HSE06+D3 run on C₁₄H₂₄Ge₂ (C2/m) finished: mean atomic volume = 10.0 Å³/atom
WC run on Mg₄CuGa (I422), under 4 GPa pressure finished: mean atomic volume = 17.7 Å³/atom
CHGNet 0.3.0 (machine-learned potential) run on SnSeO5 (C2/c) finished: mean atomic volume = 15.1 Å³/atom
GGA-PBEsol run on ScPt₅P (P4/mmm) finished: mean atomic volume = 15.3 Å³/atom